First-principles data

[PBEsol ΔSCF on r2SCAN+rVV10 geometries] bare (0001)-oriented ruthenium surface, Si atom (bonded to 2 H and 2 N) of intact adsorbed SiH2(NHtBu)2, adsorbed at an areal density of 0.63/nm² (remark: not checked against measurements; at best metastable, as a reacted form is lower): core-level Si 2p3/2 binding-energy shift (relative to Si bonded to 2 H and 2 N in gaseous SiH2(NHtBu)2, after adding the adsorbate-free surface's work function) = -0.29 eV
[HSE06 ΔSCF on r2SCAN+rVV10 geometries] SH/H-terminated Ge(100)-(2×1) (one of each per dimer, all SH on the same side of the dimer row), Si atom (in SiH3; bonded to 3 H, and to S of the surface) of the adsorbed product of the step S-H* + SiH3(NiPr2) → S-SiH3* + HNiPr2, adsorbed at an areal density of 0.78/nm² (remark: not checked against measurements; the product may have lower forms): Si 2p3/2 photoelectron binding-energy shift ΔE_b, taking Si bonded to 3 H and N in gaseous SiH3(NiPr2) as zero = -0.68 eV
[r2SCAN ΔSCF on r2SCAN+rVV10 geometries] clean (100)-oriented TiN surface, Si atom (in Br3Si; bonded to 3 Br, and to Ti of the surface) of reacted SiBr4 (split into Br3Si (on Ti) and Br (on Ti)), adsorbed at an areal density of 0.86/nm² (remark: not checked against measurements; other products may be lower): Si 2p3/2 BE shift from Si with 4 bonded Br neighbors in SiBr4 vapor (WF of the adsorbate-free surface added) = -5.30 eV, Si 2p3/2 binding-energy shift excluding final-state relaxation, with the pre-adsorption surface work function added (reference: Si bonded to 4 Br in gas-phase SiBr4) = -3.04 eV, final-state (FS) term of the Si 2p3/2 CLS (ref. Si bound to 4 Br in SiBr4 gas, adsorbate-free surface WF added) = -2.26 eV
[HSE06 ΔSCF on r2SCAN+rVV10 geometries] amorphous HfO2 with 6.7 OH groups/nm², Si atom (bonded to 3 Cl and Si) of intact adsorbed Si2Cl6, adsorbed at an areal density of 0.84/nm² (remark: not checked against measurements; one small patch, and a learned potential made the glass; at best metastable, as a reacted form is lower): Si 2p3/2 BE shift (reference: Si attached to Si and 3 Cl in Si2Cl6 vapor) = -2.68 eV
[PBEsol ΔSCF on r2SCAN+rVV10 geometries] bare (110)-oriented tantalum surface, Si atom (in H2Si2; bonded to H and Si, and to 4 Ta of the surface; one of 2 alike) of reacted Si2H6 (split into H2Si2 (on Ta) and 4 × H (on Ta)), adsorbed at an areal density of 0.81/nm² (remark: not checked against measurements; other products may be lower): work-function-corrected Si 2p3/2 BE shift (adsorbate-free surface Φ added) relative to Si bonded to 3 H and Si in gas-phase Si2H6 = -2.83 eV
[PBEsol ΔSCF on r2SCAN+rVV10 geometries] α-cristobalite SiO2(101) surface with 4.9 single silanol groups per nm², Si atom (in a molecule with no bond to the surface; bonded to O and 3 C) of intact adsorbed SiMe3(OH), adsorbed at an areal density of 0.61/nm² (remark: not checked against measurements): core-level Si 2p3/2 binding-energy shift (relative to Si bonded to O and 3 C in gaseous SiMe3(OH)) = 0.12 eV
[r2SCAN ΔSCF on r2SCAN+rVV10 geometries] clean NiSi(010) slab (Miller indices referred to the Pnma cell with b shortest), Si atom (bonded to 2 H and 2 N, and to 2 Ni of the surface) of intact adsorbed SiH2(NHtBu)2, adsorbed at an areal density of 0.44/nm² (remark: not checked against measurements; the thin slab distorts; the surface is metastable, as it has a lower form): core-level Si 2p3/2 binding-energy shift (relative to Si bonded to 2 H and 2 N in gaseous SiH2(NHtBu)2, after adding the adsorbate-free surface's work function) = -0.33 eV, initial-state part of the Si 2p3/2 shift (relative to Si bonded to 2 H and 2 N in gaseous SiH2(NHtBu)2, after adding the adsorbate-free surface's work function) = 2.45 eV, final-state (screening) part of the Si 2p3/2 shift (relative to Si bonded to 2 H and 2 N in gaseous SiH2(NHtBu)2, after adding the adsorbate-free surface's work function) = -2.78 eV
[HSE06 ΔSCF on r2SCAN+rVV10 geometries] OH/H-terminated Si(100)-(2×1) (one of each per dimer, all OH on the same side of the dimer row), Si atom (bonded to 2 H, and to O of the surface) of intact adsorbed SiH2, adsorbed at an areal density of 0.85/nm² (remark: not checked against measurements; the surface is metastable, as it has a lower form; at best metastable, as a reacted form is lower): Si 2p3/2 binding energy shift relative to Si bonded to 2 H in gas-phase SiH2 = -3.88 eV